Computed values

## cubic Y2O3 in Ia-3, Ni on Y's site, on the Y site with 6 O neighbours at a mean 2.28 Å, net spin 2 μB at charge -1 and 1 μB at charge -2, in a metastable form at charge -2
DFT (r2SCAN) results
remark: one vibration describes it poorly; such values missed their lab check
Huang Rhys factor (charge -1, from the geometry of charge -2): 83
effective phonon energy (charge -1, along the -1/-2 configuration coordinate): 21 meV
effective phonon energy (charge -2, along the -1/-2 configuration coordinate): 19 meV

## α-quartz silicon(IV) oxide, Sn at the Si position adjacent to a missing Si atom, net spin moment: 0 μB for charge 0, 1 μB for charge -1
hybrid DFT (HSE06) results
remark: a lower electronic state was found; the same atoms are lower as another defect; one vibration describes it poorly; such values missed their lab check
Huang Rhys factor (charge 0, from the geometry of charge -1): 52
effective phonon energy (charge 0, along the 0/-1 configuration coordinate): 47 meV
Huang Rhys factor (charge -1, from the geometry of charge 0): 110
effective phonon energy (charge -1, along the 0/-1 configuration coordinate): 26 meV

## 3C-carborundum, F at the C position, net spin moment: 1 μB for charge +2, 0 μB for charge +1
DFT (r2SCAN) results
remark: one vibration describes it poorly; such values missed their lab check
Huang Rhys factor (charge +2, from the geometry of charge +1): 33
effective phonon energy (charge +2, along the +2/+1 configuration coordinate): 27 meV
Huang Rhys factor (charge +1, from the geometry of charge +2): 8.3
effective phonon energy (charge +1, along the +2/+1 configuration coordinate): 33 meV

## zinc-blende gallium monoarsenide in #216, C interstitial defect, net spin moment: 2 μB for charge 0, 1 μB for charge -1
HISS results
remark: the spin is unsure; one vibration describes it poorly; such values missed their lab check
Huang Rhys factor (charge 0, from the geometry of charge -1): 46
effective phonon energy (charge 0, along the 0/-1 configuration coordinate): 9 meV
Huang Rhys factor (charge -1, from the geometry of charge 0): 30
effective phonon energy (charge -1, along the 0/-1 configuration coordinate): 16 meV
emission width at 0 K (hole capture at charge -1): 0.15 eV

## wurtzite GaN in P63mc, Sn on Ga's site next to interstitial H, net spin 0 μB at charge +2 and 1 μB at charge +1, in a metastable form at charge +2
DD-r2SCAN results
remark: one charge is never the lowest (negative U); the pair isn't bound at some charges; one vibration describes it poorly; from an extrapolated curve; such values missed their lab check
Huang Rhys factor (charge +1, from the geometry of charge +2): 32

## α-aluminium oxide in #167, Cu interstitial defect, total spin moment of 1 μB in the 0 charge state and 0 μB in the -1 charge state, with a metastable structure in the 0 charge state
DFT (r2SCAN) results
remark: one charge is never the lowest (negative U); one vibration describes it poorly; from an extrapolated curve; such values missed their lab check
Huang Rhys factor (charge -1, from the geometry of charge 0): 31

## wurtzite ZnO in P63mc, Se on O's site, net spin 0 μB at charge +2 and 1 μB at charge +1
hybrid DFT (HSE06) results
remark: one vibration describes it poorly; from an extrapolated curve; such values missed their lab check
Huang Rhys factor (charge +2, from the geometry of charge +1): 29
Huang Rhys factor (charge +1, from the geometry of charge +2): 78

## monoclinic indium gallium zinc oxide (InGaZnO₄) in #10, Sn at the In position adjacent to an O interstitial, with an ordered cation distribution, In sublattice site surrounded by 6 O at 2.19 Å on average, net spin moment 1 μB when the charge is 0 and 0 μB when it is -1
DD-r2SCAN results
remark: one charge is never the lowest (negative U); it has rearranged away from the named sites; the pair isn't bound at some charges; one vibration describes it poorly; such values missed their lab check
Huang Rhys factor (charge 0, from the geometry of charge -1): 39
effective phonon energy (charge 0, along the 0/-1 configuration coordinate): 22 meV
Huang Rhys factor (charge -1, from the geometry of charge 0): 54
effective phonon energy (charge -1, along the 0/-1 configuration coordinate): 37 meV

## MgO in Fm-3m, C on O's site, net spin 1 μB at charge +3 and 2 μB at charge +2, in a metastable form at charge +3
DFT (r2SCAN) results
remark: it has rearranged away from the named sites; one charge is never the lowest (negative U); one vibration describes it poorly; from an extrapolated curve; such values missed their lab check
Huang Rhys factor (charge +3, from the geometry of charge +2): 54

## zircon-type ZrSiO₄, N at the O position, net spin moment: 0 μB for charge +1, 1 μB for charge 0
HISS results
remark: one charge is never the lowest (negative U); the same atoms are lower as another defect; a lower electronic state was found; one vibration describes it poorly; such values missed their lab check
Huang Rhys factor (charge +1, from the geometry of charge 0): 29
effective phonon energy (charge +1, along the +1/0 configuration coordinate): 84 meV
Huang Rhys factor (charge 0, from the geometry of charge +1): 130
effective phonon energy (charge 0, along the +1/0 configuration coordinate): 39 meV

## diamond cubic elemental silicon, substitutional Au adjacent to a Si interstitial, net spin moment: 0 μB for charge +1, 1 μB for charge 0
HISS results
remark: it has rearranged away from the named sites; one charge is never the lowest (negative U); one vibration describes it poorly; such values missed their lab check
Huang Rhys factor (charge +1, from the geometry of charge 0): 27
effective phonon energy (charge +1, along the +1/0 configuration coordinate): 6 meV
effective phonon energy (charge 0, along the +1/0 configuration coordinate): 8 meV

## h-boron nitride, antisite B on the N sublattice, net spin moment: 1 μB for charge +1, 0 μB for charge 0
DFT (r2SCAN) results
remark: one vibration describes it poorly; from an extrapolated curve; such values missed their lab check
Huang Rhys factor (charge +1, from the geometry of charge 0): 21